First-principles data

BEEF-vdW on rescaled rev-vdW-DF2 geometries predicts that subsurface interstitial H under the Ir(111) surface (the most weakly bound atom of an adsorbed layer of 15.5 H atoms/nm² (9 per cell), with the others left on the surface, most stable site up to 2.15 Å deep) (remark: the same calculation in rev-vdW-DF2 missed its lab check on pure metals) has an energy relative to H on the surface of 1.01 eV.

r2SCAN+rVV10 on rescaled rev-vdW-DF2 geometries gives subsurface H_i in MoSi2(112) (tetragonal, Si termination) (8 H* per cell, areal density 9.7 nm⁻², weakest-binding one moved to its minimum-energy site 2.15–4.3 Å under the surface, other H* staying adsorbed) (remark: the same calculation in rev-vdW-DF2 missed its lab check on pure metals) an energy relative to H on the surface of 1.27 eV.